Calculated properties

Compound & Case & Functional & net spin magnetization summed over all Al sites [electrons] & net spin magnetization summed over all C sites [electrons] & net spin magnetization summed over all O sites [electrons] \\
\hline
α-aluminum(III) oxide & substitutional C impurity at the O site, charge -1, spin 1/2, about C2 symmetry & PBEsol on HSE06 geometries & 0.11 & 0.70 & 0.19 \\